PBEsol predicts that InGa4P5 (R3m, no. 160) (at 1 GPa) has an electron effective mass of 0.19 m0.
PBEsol predicts that α-LiAlO2 (R-3m) (+1% biaxial strain in the (11-20) plane) has a total energy per atom referenced to zero strain of 1.699 meV per atom and an average in-plane stress (tensile positive) of 3.284 GPa.
PBE predicts that TiV4Mo (F-43m, no. 216) has a V/N of 15 Å³ per atom.
PBE gives VSiC2 (P6_3mc, no. 186) a V/N of 11 Å³ per atom.
LDA gives Hg2STe (P4/mmm, no. 123) a formation energy per atom of -0.2 eV atom⁻¹.
PBEsol predicts that LaAuCdCu (F-43m, no. 216) (at 8 GPa) has a DOS within ~0.2 eV of EF of 0.831 states/eV per atom and a mean carrier speed at the Fermi energy of 4.729 10⁵ m/s.
HSE06@PBE gives SnGeS2 (Pmn2_1, no. 31) (sheared by +3% between the [001] and [010] axes) a theoretical lowest direct bandgap of 1.546 eV.
MACE-MPA-0 (machine-learned potential) gives Co4Mn3Al (Im-3m) a polycrystalline shear modulus in the Voigt-Reuss-Hill approximation of 105.6 GPa, a Young's modulus (Voigt–Reuss–Hill average) of 266.1 GPa, an elastic stiffness constant C11 of 272.6 GPa, an elastic stiffness constant C12 of 140.7 GPa and an elastic stiffness constant C44 of 144.7 GPa.
r²SCAN gives HfWN2 (P-6m2, no. 187) a DOS within ~0.2 eV of EF of 0.132 states/eV per atom.
r²SCAN predicts that Mg3CdO4 (Pm-3m, no. 221) ((111) plane strained biaxially by -1.5%, remaining dimensions unchanged) has a total energy per atom referenced to zero strain of 6.831 meV per atom and an average in-plane stress (tensile positive) of -6.300 GPa.
r²SCAN predicts that a 2D sheet of W3S4Se2 (in-plane εxx = εyy = -1.2%) has a theoretical band-gap energy of 2.0 eV.
HSE06 predicts that HfPdSi (Pnma, no. 62) (at 10 GPa) (remark: doubtful: the step to a band edge, which was taken from another method's bands, may not hold here) has a theoretical band-gap energy of 0.0 eV.